{"compound": "Hg2Na", "space_group": "P6/mmm, #191", "method": "PW91", "D(E) averaged from about 0.2 eV below to about 0.2 eV above EF [states/eV per atom]": 0.341, "Fermi velocity averaged over the Fermi surface [10⁵ m/s]": 9.427}
{"compound": "Al4Ni3", "space_group": "C2/m, #12", "method": "vdW-DF-cx", "D(E) averaged from about 0.2 eV below to about 0.2 eV above EF [states/eV per atom]": 0.505}
{"compound": "ZrS", "system": "(110) film, thickness t ≈ 8 Å", "method": "LDA", "D(E) averaged from about 0.2 eV below to about 0.2 eV above EF [states/eV per atom]": 0.571}
{"compound": "orthorhombic PtSi", "space_group": "Pnma, #62", "system": "(100) slab, 14.0 Å thick", "method": "LDA", "remark": "doubtful: the k-mesh, or the interpolation on it, may be too coarse", "D(E) averaged from about 0.2 eV below to about 0.2 eV above EF [states/eV per atom]": 0.299}
{"compound": "vacancy-ordered double perovskite WRb2Cl6", "space_group": "Fm-3m, #225", "system": "(111) slab, 17.0 Å thick", "method": "PBEsol", "D(E) averaged from about 0.2 eV below to about 0.2 eV above EF [states/eV per atom]": 1.204}
{"compound": "CuLaO3", "space_group": "R-3c, #167", "method": "r2SCAN", "D(E) averaged from about 0.2 eV below to about 0.2 eV above EF [states/eV per atom]": 0.252}
{"compound": "V3B2", "space_group": "P4/mbm", "system": "(100) surface, 5.7 Å film", "method": "PBE", "D(E) averaged from about 0.2 eV below to about 0.2 eV above EF [states/eV per atom]": 0.931}
{"compound": "NiPtSi2", "space_group": "Pmn21, #31", "method": "PBE", "D(E) averaged from about 0.2 eV below to about 0.2 eV above EF [states/eV per atom]": 0.269}
{"compound": "C40 NbSi2", "method": "PBE", "D(E) averaged from about 0.2 eV below to about 0.2 eV above EF [states/eV per atom]": 0.391}
{"compound": "Al3Ru2", "space_group": "I4/mmm, #139", "system": "(001) slab, 7.2 Å thick", "method": "PBE", "remark": "doubtful", "D(E) averaged from about 0.2 eV below to about 0.2 eV above EF [states/eV per atom]": 0.225}
{"compound": "BiIn2", "space_group": "P63/mmc, #194", "system": "(11-20) slab, 5.5 Å thick", "method": "PBE", "remark": "doubtful", "D(E) averaged from about 0.2 eV below to about 0.2 eV above EF [states/eV per atom]": 0.391}
{"compound": "Si2CGe", "space_group": "P3m1, #156", "method": "PBE+D3(BJ)", "D(E) averaged from about 0.2 eV below to about 0.2 eV above EF [states/eV per atom]": 0.213}
{"compound": "hexagonal MoP", "system": "(11-20) slab, 11.3 Å thick", "method": "PBEsol", "D(E) averaged from about 0.2 eV below to about 0.2 eV above EF [states/eV per atom]": 0.743}
{"compound": "eta-Sn4Au", "space_group": "Ccce, #68", "system": "(001) slab, 13.3 Å thick", "method": "LDA", "D(E) averaged from about 0.2 eV below to about 0.2 eV above EF [states/eV per atom]": 0.571}
{"compound": "NbW2", "space_group": "Fmmm", "system": "(010) surface, 6.8 Å film", "method": "PBE", "D(E) averaged from about 0.2 eV below to about 0.2 eV above EF [states/eV per atom]": 1.037}
{"compound": "WMoSi4", "space_group": "C2/m", "system": "(100) surface, 7.8 Å film", "method": "PBE", "D(E) averaged from about 0.2 eV below to about 0.2 eV above EF [states/eV per atom]": 0.541}